Calculations on O2 on a single rhodium adlayer on the (0001) face of ruthenium with 1/4 of a monolayer of chemisorbed oxygen with HSE06 (VASP, layers: 4) yield an energy barrier for O2 dissociation of 0.00 eV, an energy of dissociative adsorption of O2 of -1.81 eV and a work function of the surface without the incoming O2 of 5.76 eV.

Calculations on O2 interacting with the -2%-strained Rh(111) slab carrying 1/2 ML of chemisorbed oxygen with BEEF-vdW (Quantum ESPRESSO, k points: 12) yield an energy barrier for O2 dissociation of 0.47 eV, an energy of dissociative adsorption of O2 of -0.76 eV and a work function of the surface without the incoming O2 of 6.60 eV.

Calculations on O2 interacting with the +3%-strained Pt(111) slab carrying 3/4 ML of chemisorbed oxygen with BEEF-vdW (Quantum ESPRESSO) yield an energy barrier for O2 dissociation of 1.34 eV, an energy of dissociative adsorption of O2 of 0.30 eV and a work function of the surface without the incoming O2 of 6.74 eV.

Calculations on the O2/Mo(110) system at 1/4 ML O precoverage with r2SCAN (our DFT code) yield an energy barrier for O2 dissociation of 0.00 eV, an energy of dissociative adsorption of O2 of -7.78 eV and a work function of the surface without the incoming O2 of 4.80 eV.